[DFT (r2SCAN)] Sr₃Al₂Si₄ in C2/m: nearest-neighbour Al–Si distance = 2.47 Å, nearest-neighbour Si–Si distance = 2.51 Å, nearest-neighbour Sr–Si distance = 3.07 Å
[DFT (r2SCAN)] SrSn4 in Cmcm: absorptive part of the interband relative permittivity at 3 eV = 9.8, absorptive part of the interband relative permittivity at 5 eV = 4.4
[r2SCAN+rVV10 shifted to the HSE06 gap] Na₂PuGeSe₄ in P2/m: theoretical absorption onset relative to the band gap = 0.11 eV, direct absorption edge (α = 10 μm⁻¹) = 0.90 eV, α at 589 nm (direct transitions only) = 7.0 per μm, η_max of an ideal 0.5 μm thick solar cell (direct transitions only) = 19.2 %
[DFT (r2SCAN)] C7H5NOS in P-1: band gap E_g neglecting spin-orbit coupling (r2SCAN) = 2.92 eV
[DFT (r2SCAN)] K₃CdF₆ in P2₁/c: saturation magnetization = 0.065 T, spin polarization of the density of states at the Fermi level = -100 %
[hybrid DFT (HSE06)] RbLiU2S5 in I4/mcm: theoretical E_g (direct) = 1.88 eV
[DFT (r2SCAN)] TaCo3Zn2 in Cmmm: Ta 5d orbital occupancy per atom = 4.3, band center ε_5d − E_F of occupied Ta states = -3.10 eV, Co 3d orbital occupancy per atom = 8.0, band center ε_3d − E_F of occupied Co states = -2.17 eV, Zn 3d orbital occupancy per atom = 9.9, band center ε_3d − E_F of occupied Zn states = -7.35 eV
[DFT (r2SCAN)] Mn₄Al₁₁ in P1̄: d ln μ/d ln V of the magnetic moment μ = 3.55, bulk modulus (K) = 92.5 GPa
[DFT (r2SCAN)] La₂CuSi₃ in Fmmm: 450 nm reflectance = 43 %, 550 nm reflectance = 44 %, 633 nm reflectance = 49 %, 650 nm reflectance = 51 %
[DFT (r2SCAN)] Ga₅Ge in Cmmm: Ge 4p orbital occupancy per atom = 2.4, band center ε_4p − E_F of occupied Ge states = -3.77 eV
[r2SCAN+rVV10] Y4Ni3Bi8 in P-4m2: average QTAIM charge of Y = 1.64 e, average QTAIM charge of Ni = -0.50 e, average QTAIM charge of Bi = -0.63 e
[r2SCAN+SOC] Cs2S2O3·H2O in C2/m: r2SCAN band gap with spin-orbit coupling = 4.66 eV
[r2SCAN+rVV10] In₂GeIBrCl₂ in I4mm: nearest-neighbour Ge–Cl distance = 2.57 Å, nearest-neighbour Ge–Br distance = 2.77 Å, nearest-neighbour Ge–I distance = 3.02 Å, nearest-neighbour In–Br distance = 3.09 Å, nearest-neighbour In–Cl distance = 3.31 Å
[DFT (r2SCAN)] TaNb6Al in Pm-3: 450 nm reflectance = 60 %, 550 nm reflectance = 62 %, 633 nm reflectance = 65 %, 650 nm reflectance = 65 %
[r2SCAN+U] Fe2(SeO4)3 in R-3: average QTAIM charge of Fe = 2.07 e, average QTAIM charge of Se = 3.05 e, average QTAIM charge of O = -1.11 e
[r2SCAN+rVV10] CsLaSeS in R3m: E_hull = 5 meV atom⁻¹, crystal binding energy relative to isolated atoms = 4.84 eV/atom, ρ = 4.68 g/cm³